At the r2SCAN+rVV10 level, MgNa2GeS4 [Pc, #7] shows a net magnetic moment μ of 0.0 μB per atom. According to HSE06+D3, Sb2O3 (antimony(III) oxide) [P2_1/m, #11] has a net magnetic moment μ of 0.0 μB per atom.